Calculated properties

Formula; Symmetry; Functional; Remark; Result
Ti2WAl; P4/mmm; PET-MAD-S 1.6 (machine-learned potential); -; "elastic constant C44 71.97 GPa; Poisson's ratio (Hill average) 0.314; longitudinal speed of sound in a polycrystal 5.263 km/s; transverse speed of sound in a polycrystal 2.740 km/s; elastic Debye temperature 361.8 K"
Fe4Co3PtNi2; P4mm; MACE-MPA-0 (machine-learned potential); -; "elastic constant C44 126.9 GPa; Poisson's ratio (Hill average) 0.343; longitudinal speed of sound in a polycrystal 5.347 km/s; transverse speed of sound in a polycrystal 2.614 km/s; elastic Debye temperature 381.2 K"
Hf2AuSi2; P4/mbm, no. 127; MACE-MPA-0 (machine-learned potential); -; "elastic constant C44 117.2 GPa; highest zone-centre vibration of the computed cell 385.3 cm⁻¹; Poisson's ratio (Hill average) 0.344"
NaIrS2; P-3m1, no. 164; PET-MAD-S 1.6+D3(BJ) (machine-learned potential); -; "elastic constant C44 41.94 GPa; Poisson's ratio (Hill average) 0.251; longitudinal speed of sound in a polycrystal 4.614 km/s; transverse speed of sound in a polycrystal 2.660 km/s; elastic Debye temperature 338.5 K"
Sc4TiAs5; I4/m, no. 87; PET-OMat-S (machine-learned potential); -; "elastic constant C44 36.73 GPa; Poisson's ratio (Hill average) 0.255; longitudinal speed of sound in a polycrystal 5.653 km/s; transverse speed of sound in a polycrystal 3.244 km/s; elastic Debye temperature 395.7 K"
Ru7Ir5; P3m1; PET-MAD-S 1.6 (machine-learned potential); -; "elastic constant C44 115.8 GPa; Poisson's ratio (Hill average) 0.265"
RhAg3Zn4; P4/mmm, no. 123; PET-MAD-S 1.6 (machine-learned potential); -; "elastic constant C44 65.25 GPa; Poisson's ratio (Hill average) 0.345; longitudinal speed of sound in a polycrystal 3.954 km/s; transverse speed of sound in a polycrystal 1.924 km/s; elastic Debye temperature 261.0 K"
Ca2MgO3; P-3m1, no. 164; rigid-ion Morse (force field); -; "elastic constant C44 86.50 GPa; Poisson's ratio (Hill average) 0.290; longitudinal speed of sound in a polycrystal 7.899 km/s; transverse speed of sound in a polycrystal 4.293 km/s; elastic Debye temperature 618.8 K"
Sc2AuAl3; P63/mmc, no. 194; PET-OMAD-S (machine-learned potential); -; "elastic constant C44 56.39 GPa; Poisson's ratio (Hill average) 0.248; longitudinal speed of sound in a polycrystal 5.447 km/s; transverse speed of sound in a polycrystal 3.155 km/s; elastic Debye temperature 401.4 K"
PdNi5; P-3m1, no. 164; SevenNet-l3i5 (machine-learned potential); -; "elastic constant C44 64.30 GPa; Poisson's ratio (Hill average) 0.352"
Zn3Se2Te; F222; r2SCAN meta-GGA; -; "elastic constant C44 38.70 GPa; Poisson's ratio (Hill average) 0.294; longitudinal speed of sound in a polycrystal 4.236 km/s; transverse speed of sound in a polycrystal 2.290 km/s; elastic Debye temperature 262.4 K"
Li2AgAsS4; I-42m; MACE-MPA-0+D3(BJ) (machine-learned potential); -; "elastic constant C44 15.40 GPa; Poisson's ratio (Hill average) 0.355; longitudinal speed of sound in a polycrystal 3.992 km/s; transverse speed of sound in a polycrystal 1.891 km/s; elastic Debye temperature 232.8 K"
LiMnCl3; R-3, no. 148; SevenNet-0 (machine-learned potential); -; "elastic constant C44 2.72 GPa; highest zone-centre vibration of the computed cell 231.6 cm⁻¹; Poisson's ratio (Hill average) 0.357; longitudinal speed of sound in a polycrystal 3.112 km/s; transverse speed of sound in a polycrystal 1.468 km/s; elastic Debye temperature 177.9 K"
Ba2ScPd4Sb3; P-4m2, no. 115; PET-OMAD-S (machine-learned potential); -; "elastic constant C44 19.84 GPa; Poisson's ratio (Hill average) 0.357"
MoPt3; P63/mmc, no. 194; MACE-MPA-0 (machine-learned potential); -; "elastic constant C44 88.88 GPa; Poisson's ratio (Hill average) 0.322; longitudinal speed of sound in a polycrystal 4.723 km/s; transverse speed of sound in a polycrystal 2.419 km/s; elastic Debye temperature 325.4 K"
TiCrC; R3m, no. 160; MACE-MPA-0 (machine-learned potential); -; "elastic constant C44 42.41 GPa; Poisson's ratio (Hill average) 0.348; longitudinal speed of sound in a polycrystal 6.438 km/s; transverse speed of sound in a polycrystal 3.107 km/s; elastic Debye temperature 468.1 K"
Pd5Cu2Sb; I4/mmm; SevenNet-0 (machine-learned potential); doubtful: it relaxed to a cell whose proportions differ from the given one's by over 8%; "elastic constant C44 69.84 GPa; Poisson's ratio (Hill average) 0.398; longitudinal speed of sound in a polycrystal 4.415 km/s; transverse speed of sound in a polycrystal 1.819 km/s; elastic Debye temperature 248.1 K"
La6IrCo; R-3; PET-OMat-S (machine-learned potential); -; "elastic constant C44 12.21 GPa; Poisson's ratio (Hill average) 0.347; longitudinal speed of sound in a polycrystal 2.767 km/s; transverse speed of sound in a polycrystal 1.339 km/s; elastic Debye temperature 138.0 K"
MoPd8; I4/mmm; MEAM (force field); -; "elastic constant C44 80.81 GPa; Poisson's ratio (Hill average) 0.378; longitudinal speed of sound in a polycrystal 4.895 km/s; transverse speed of sound in a polycrystal 2.170 km/s; elastic Debye temperature 297.4 K"
Zr6RuTe2; P-62m, no. 189; PET-OMat-S (machine-learned potential); -; "elastic constant C44 54.08 GPa; Poisson's ratio (Hill average) 0.338; longitudinal speed of sound in a polycrystal 4.486 km/s; transverse speed of sound in a polycrystal 2.222 km/s; elastic Debye temperature 265.7 K"
Ti2TaSb; P4/mmm, no. 123; SevenNet-0 (machine-learned potential); -; "elastic constant C44 25.92 GPa; Poisson's ratio (Hill average) 0.400; longitudinal speed of sound in a polycrystal 4.215 km/s; transverse speed of sound in a polycrystal 1.720 km/s; elastic Debye temperature 219.1 K"
Rh4PdAl5; P4/mmm; SevenNet-0 (machine-learned potential); -; "elastic constant C44 57.96 GPa; Poisson's ratio (Hill average) 0.393; longitudinal speed of sound in a polycrystal 5.633 km/s; transverse speed of sound in a polycrystal 2.363 km/s; elastic Debye temperature 332.2 K"
Sc4O5; I4/m, no. 87; MACE-MPA-0 (machine-learned potential); -; "elastic constant C44 62.97 GPa; Poisson's ratio (Hill average) 0.252; longitudinal speed of sound in a polycrystal 7.421 km/s; transverse speed of sound in a polycrystal 4.274 km/s; elastic Debye temperature 616.0 K"
YIr3B2; P6/mmm, no. 191; PET-OMat-S (machine-learned potential); -; "elastic constant C44 126.6 GPa; Poisson's ratio (Hill average) 0.300; longitudinal speed of sound in a polycrystal 5.322 km/s; transverse speed of sound in a polycrystal 2.845 km/s; elastic Debye temperature 396.7 K"